Calculations on the band of the antisymmetric Sn-H stretch of SnH3 bonded to Si (one mode per cell) at the reacting site after the step SnH4(g) → SnH3* + H* (at the two atoms of one dimer (bare Si and bare Si)) on clean Si(001)-(2×1) surface (2.4 nm² cell) with r2SCAN+rVV10 (remark: the product may have lower forms) yield a mean bond distance of the stretching bonds of 1.709 Å and a Cartesian IFC between the bonded atoms in the bond direction of 12.7 eV/Å².

Calculations on the band of the symmetric Si-N stretch of N bonded to Hf and two Si (mixed with the skeletal bend at Si bonded to Cl, Hf and three N; one mode per cell) at the reacting site after the step HfCl4 → HfCl3* + Cl* on β-Si₃N₄(0001) with no adsorbed species (1.5 nm² cell) with HSE06-D3(BJ) (remark: the product may have lower forms) yield a mean bond distance of the stretching bonds of 1.723 Å.

Calculations on the band of the Si-O stretch of OH bonded to Hf and Si (mixed with the bend of OH bonded to Si; one mode per cell) at the reacting site after the step O-H* + HfCl4 → O-HfCl3* + HCl on amorphous SiO₂ slab bearing 4.1 OH per square nanometer of surface (1.5 nm² cell) with DFT-PBEsol (remark: one small patch, and a learned potential made the glass; the product may have lower forms) yield a mean bond distance of the stretching bonds of 1.688 Å.

Calculations on the band of the C-H stretch of CH3 bonded to Al and Si (one mode per cell) at the reacting site after the step SiMe3(NMe2) → SiMe3* + NMe2* on bare AlN(10-10) (0.9 nm² cell) with rev-vdW-DF2 (remark: the product may have lower forms) yield a mean bond distance of the stretching bonds of 1.106 Å.